{"compound": "Nb2W3Ta4", "space_group": "P-3m1", "method": "HSE12s", "DOS within ~0.2 eV of EF [states/eV per atom]": 0.802}